Simulation summary

Task: estimate the SG4 result for a neutral interstitial He atom (Heᵢ) in Ge₃La in R3̄m (48-atom simulation cell, Ge-rich chemical potentials) (remark: doubtful: it includes the strain energy of another functional's geometry).
Answer: E_f 2.25 eV

Task: estimate the r²SCAN+rVV10 result for a neutral interstitial O atom (Oᵢ) in CuSc₄Zr in P4/mmm (24-atom supercell, referenced to the pure elements).
Answer: E_f -6.56 eV

Task: estimate the DFT-PBEsol result for the neutral Pd vacancy (V_Pd) (next to 11 Au and 1 Pd) in Au₁₃Pd₃ in Amm2 (32-atom simulation cell, Pd-rich chemical potentials).
Answer: E_f 1.06 eV

Task: estimate the SevenNet-l3i5 (machine-learned potential) result for a neutral interstitial H atom (Hᵢ) in Ag₂O₄P in I4/mmm (28-atom supercell, referenced to the pure elements).
Answer: E_f -1.63 eV